Computed values

InKSe2 (I-42d) was studied in r²SCAN+rVV10, where its net magnetization equals 0.00 Bohr magnetons per atom.
Within r²SCAN+rVV10, NiZn5 (P-62m) is found to have a net magnetization of 0.00 Bohr magnetons per atom.
CaIn4Pd (Cmcm) was studied in r²SCAN+rVV10, where its net magnetization equals 0.00 Bohr magnetons per atom.
Within r2SCAN, BaCdOTe (P4/nmm) (remark: the magnetic order is undecided) is found to have a net magnetization of 0.02 Bohr magnetons per atom.
olivine GeMg2O4 was studied in r2SCAN, where its net magnetization equals 0.00 Bohr magnetons per atom.
Bi2Ca2Mg (Cmc21) was studied in r2SCAN, where its net magnetization equals 0.00 Bohr magnetons per atom.
Sn3Se3S (P21/m) was studied in r²SCAN+rVV10, where its net magnetization equals 0.00 Bohr magnetons per atom.
Au3InPd6 (P21/m) was studied in r2SCAN, where its net magnetization equals 0.00 Bohr magnetons per atom.
Within r2SCAN, InNa3O3 (P-1) is found to have a net magnetization of 0.00 Bohr magnetons per atom.
Within HSE06, rock-salt BaTe is found to have a net magnetization of 0.00 Bohr magnetons per atom.
AsCdPSn (Cc) was studied in r2SCAN, where its net magnetization equals 0.00 Bohr magnetons per atom.
Within r2SCAN, Sb3ZnZr2 (P-4m2) is found to have a net magnetization of 0.00 Bohr magnetons per atom.
Al2MgO4 spinel was studied in r²SCAN+U, where its net magnetization equals 0.00 Bohr magnetons per atom.
Within r2SCAN, CoRu3 (Cmmm) (remark: the magnetic order is undecided) is found to have a net magnetization of 0.00 Bohr magnetons per atom.
HgMg2Se3 (Cc) was studied in r2SCAN, where its net magnetization equals 0.00 Bohr magnetons per atom.
GaLaO4Sr (Cmcm) was studied in HSE06, where its net magnetization equals 0.00 Bohr magnetons per atom.
B20 GeRu (P213) was studied in r²SCAN0, where its net magnetization equals 0.00 Bohr magnetons per atom.
F6GeZn (R-3) was studied in r2SCAN, where its net magnetization equals 0.00 Bohr magnetons per atom.
Mg2O4Sn (P-3m1) was studied in r2SCAN, where its net magnetization equals 0.00 Bohr magnetons per atom.
Within r²SCAN+rVV10, AgCl4Sb (C2/c) is found to have a net magnetization of 0.00 Bohr magnetons per atom.
CaGeSe2 (Pm) was studied in r2SCAN, where its net magnetization equals 0.00 Bohr magnetons per atom.
BaCdF4 (C2/c) was studied in r²SCAN+rVV10, where its net magnetization equals 0.00 Bohr magnetons per atom.
Mn2O5Sr2 (Pbam) was studied in r²SCAN+U, where its net magnetization equals 0.00 Bohr magnetons per atom.
Within r2SCAN, Ga4LaRh (Cmcm) is found to have a net magnetization of 0.00 Bohr magnetons per atom.